We ran PBE0 on AsBrSr₂ [R3̄m] (+1.2% biaxial strain in the (0001) plane) and found that its theoretical Eg^dir is 2.716 eV.